DFT results

CaPb2UO6 (P21/c) by r²SCAN shifted to the HSE06 gap => onset of direct absorption at 1 per μm 3.45 eV, calculated onset above band gap 0.15 eV, onset of direct absorption at 10 per μm 4.41 eV, direct absorption at 589 nm 0.00 per μm, efficiency of an ideal solar cell 0.5 μm thick by direct absorption 1.5 %
C18H16N2PtS2 (Cc, no. 9) by r²SCAN+rVV10 shifted to the HSE06 gap => onset of direct absorption at 1 per μm 2.91 eV, calculated onset above band gap 0.03 eV, onset of direct absorption at 10 per μm 2.98 eV, direct absorption at 589 nm 0.00 per μm, efficiency of an ideal solar cell 0.5 μm thick by direct absorption 5.0 %
Gd2MgO2Se2 (P4_2/nmc, no. 137) by r²SCAN shifted to the HSE06 gap => onset of direct absorption at 1 per μm 3.75 eV, calculated onset above band gap 0.40 eV, onset of direct absorption at 10 per μm 4.39 eV, direct absorption at 589 nm 0.00 per μm, efficiency of an ideal solar cell 0.5 μm thick by direct absorption 0.6 %
potassium hexafluoroaurate (KAuF6) (R-3m, no. 166) by r²SCAN shifted to the HSE06 gap => onset of direct absorption at 1 per μm 4.65 eV, calculated onset above band gap 0.30 eV, onset of direct absorption at 10 per μm 5.64 eV, direct absorption at 589 nm 0.00 per μm, efficiency of an ideal solar cell 0.5 μm thick by direct absorption 0.0 %
zinc phosphorus trisulfide (Zn2P2S6) (C2/m, no. 12) by r²SCAN+rVV10 shifted to the HSE06 gap => onset of direct absorption at 1 per μm 3.64 eV, calculated onset above band gap 0.46 eV, onset of direct absorption at 10 per μm 4.30 eV, direct absorption at 589 nm 0.00 per μm, efficiency of an ideal solar cell 0.5 μm thick by direct absorption 0.6 %
BiScBr6 (C2) by r²SCAN+rVV10 shifted to the HSE06 gap => onset of direct absorption at 1 per μm 4.21 eV, calculated onset above band gap 0.06 eV, onset of direct absorption at 10 per μm 4.24 eV, direct absorption at 589 nm 0.00 per μm, efficiency of an ideal solar cell 0.5 μm thick by direct absorption 0.0 %
Ba2LaTaO6 (R-3, no. 148) by r²SCAN shifted to the HSE06 gap => onset of direct absorption at 1 per μm 5.43 eV, calculated onset above band gap 0.27 eV, onset of direct absorption at 10 per μm 5.99 eV, direct absorption at 589 nm 0.00 per μm, efficiency of an ideal solar cell 0.5 μm thick by direct absorption 0.0 %
Zn3SeS2 (Cc, no. 9) by r²SCAN shifted to the HSE06 gap => onset of direct absorption at 1 per μm 3.04 eV, calculated onset above band gap 0.05 eV, onset of direct absorption at 10 per μm 4.21 eV, direct absorption at 589 nm 0.00 per μm, efficiency of an ideal solar cell 0.5 μm thick by direct absorption 4.1 %
Sr2CoInO5 (Cmc2_1, no. 36) by r²SCAN+U shifted to the HSE06 gap => onset of direct absorption at 1 per μm 3.37 eV, calculated onset above band gap 0.09 eV, onset of direct absorption at 10 per μm 3.62 eV, direct absorption at 589 nm 0.00 per μm, efficiency of an ideal solar cell 0.5 μm thick by direct absorption 1.8 %
LiAuO2 (I4_122, no. 98) by r²SCAN shifted to the HSE06 gap => onset of direct absorption at 1 per μm 3.32 eV, calculated onset above band gap 0.08 eV, onset of direct absorption at 10 per μm 3.84 eV, direct absorption at 589 nm 0.00 per μm, efficiency of an ideal solar cell 0.5 μm thick by direct absorption 2.1 %
Bi2GeO5 (Cm, no. 8) by r²SCAN shifted to the HSE06 gap => onset of direct absorption at 1 per μm 3.55 eV, calculated onset above band gap 0.49 eV, onset of direct absorption at 10 per μm 4.15 eV, direct absorption at 589 nm 0.00 per μm, efficiency of an ideal solar cell 0.5 μm thick by direct absorption 0.9 %
K3Mn(AsO4)2 (C2/m, no. 12) by r²SCAN+U shifted to the HSE06 gap => onset of direct absorption at 1 per μm 3.68 eV, calculated onset above band gap 0.69 eV, onset of direct absorption at 10 per μm 3.73 eV, direct absorption at 589 nm 0.00 per μm, efficiency of an ideal solar cell 0.5 μm thick by direct absorption 0.9 %